r²SCAN+rVV10 run on α-cristobalite SiO2(101) with 4.9 single silanols per nm², band of the skeletal bend at O bonded to C and Hf (mixed with the skeletal bend at Hf bonded to five O; rock of CH3 bonded to C; 2 modes per cell) at the reacting site after the step O-H* + Hf(OEt)4 → O-Hf(OEt)3* + EtOH, 1.6 nm² cell (remark: not checked against measurements; the product may have lower forms) finished: IR intensity per cell from the dynamic dipole normal to the surface = 21 km/mol
r²SCAN+rVV10 run on clean Ru(0001), band of the umbrella of CH3 bonded to N (one mode per cell) at the reacting site after the step NMe2* → NMe* + CH3* (earlier: NMe2 is adsorbed alone), 1.0 nm² cell (remark: not checked against measurements; the product may have lower forms) finished: IR intensity per cell from the dynamic dipole normal to the surface = 3.1 km/mol
r2SCAN run on amorphous InZnO_x (In/Zn = 1/5), O atom (bonded to 4 Zn; 3.14 Å from the defect) at interstitial H (charge +1; as a hydroxyl; nearest metals Zn at 2.3 Å, Zn at 2.3 Å, Zn at 2.6 Å, Zn at 2.6 Å and Zn at 2.7 Å) (remark: such values missed their lab check; a learned potential made the glass) finished: ¹⁷O quadrupole coupling C_Q (eQV_zz/h) = 3.16 MHz, electric field gradient asymmetry parameter = 0.61
r2SCAN run on amorphous In-Ga-Zn oxide (In:Ga:Zn = 2:1:3), 12 non-hydroxyl O atoms (those within 4 Å of the defect) at interstitial H (charge +1; as a hydroxyl; nearest metals Zn at 2.6 Å, Ga at 2.8 Å, In at 2.8 Å, In at 2.8 Å and Ga at 2.9 Å) (remark: not checked against measurements; a learned potential made the glass; includes a lasting rearrangement of the glass; without the cell's charged background, about 0.2 eV higher per unit of positive charge) finished: mean initial-state ΔE_B(O 1s) relative to the same atoms with no defect = -0.10 eV
HSE06 run on wurtzite gallium mononitride, complex formed by Mn substituting for Ga and F substituting for N (Mn_Ga–F_N), charge +1, spin 5/2, about Cs symmetry, nucleus: Ga with 4 N at 1.92 to 1.96 Å, 3.12 Å from the atom with the most spin, mean of 2 alike (remark: the isotropic part lacks core polarization) finished: A_iso(⁶⁹Ga) = 7.63 MHz, b(⁶⁹Ga) (axial hf term, A∥ = a + 2b) = 0.66 MHz
r²SCAN ΔSCF on r²SCAN+rVV10 geometries run on Al₂O₃ (amorphous, 7.2 surface OH per nm²), C atom (in C16H41N4Ta; bonded to 3 H and C; one of 9 alike) of reacted Ta(NtBu)(NEt2)3 (turned into C16H41N4Ta (with H2 from the slab, on O)), coverage 0.45 per nm² (remark: not checked against measurements; one small patch, and a learned potential made the glass; the surface is metastable, as it has a lower form; other products may be lower) finished: core-level C 1s binding-energy shift (relative to C bonded to 3 H and C in gaseous Ta(NtBu)(NEt2)3, a mean over 9 such atoms) = -0.18 eV, initial-state part of the C 1s shift (relative to C bonded to 3 H and C in gaseous Ta(NtBu)(NEt2)3, a mean over 9 such atoms) = 0.45 eV, final-state (screening) part of the C 1s shift (relative to C bonded to 3 H and C in gaseous Ta(NtBu)(NEt2)3, a mean over 9 such atoms) = -0.63 eV
RPBE//rev-vdW-DF2 run on SiHCl₃ on the Si-terminated CoSi₂(111) surface bearing 0.7 1,4-diisopropyl-1,4-diazabutadiene ligands per nm², 1.49 nm² cell, iPr-dad: 1,4-diisopropyl-1,4-diazabutadiene (remark: the same calculation in rev-vdW-DF2 missed its lab check on clean surfaces; the clean surface's cell may differ in width) finished: ΔΔE_ads vs. clean surface (positive = weaker binding) = -0.07 eV
RPBE//rev-vdW-DF2 run on SiFI₂(ads) → SiFI(ads) + I(ads) on NiSi(010) (Ni/Si termination, b < a < c) finished: activation barrier relative to the adsorbed reactant = 0.08 eV
r²SCAN on r²SCAN+rVV10 geometries run on HfO₂(-111) (monoclinic, hydroxylated, 2.3 terminal OH nm⁻² + 2.3 bridging OH nm⁻²), surface Hf atom (bonded to 6 O, and to O of the adsorbate; 1.7 Å below the adsorbate-free surface's top heavy atom) beside the adsorbed product of the step O-H* + O-Hf(OtBu)3* → (O)2Hf(OtBu)2* + tBuOH (earlier: Hf(OtBu)4 binds at O-H and loses OtBu as tBuOH), coverage 0.76 per nm² (remark: the product may have lower forms) finished: ground-state QTAIM charge of Hf = 2.66 e, final-state partial charge on Hf from Bader analysis, including the charge of the core hole = 2.79 e
rev-vdW-DF2 run on surface step Hf(CH₃O)* → Hf* + CH₃O* on the Si-terminated (210) facet of HfSi (axis convention b < c < a) (remark: the saddle has no imaginary mode on a rigid slab) finished: Hf-O bond length in the transition state (breaking bond) = 4.10 angstrom, net charge on the adsorbate at the saddle point (Bader partitioning) = -0.05 e, ZPE correction to the forward barrier = -0.01 eV
r2SCAN run on wurtzite AlN (space group P63mc), Ge on Al's site next to a vacancy of N, net spin 0 μB at charge 0 and 1 μB at charge -1, in a metastable form at charge 0 (remark: one charge is never the lowest (negative U); this method missed its lab check) finished: (−1/0) CTL above the VBM = 4.07 eV, (−1/0) CTL below the CBM = 0.84 eV
HSE06 run on a Si vacancy near the interface of nitrided SiO2 on the polar faces of 4H-SiC, 0.6 Å into the 4H-SiC from interface 1, the Si face, (0001), of 4H-SiC against nitrided SiO2, at a site bonded to 3 C + 1 N (remark: one site in one model; the defect moves or rebonds away from this site) finished: net magnetic moment (spin only) in charge state 0 = 0.00 μB, smallest N-C spacing across the vacancy for defect charge 0 = 1.36 angstrom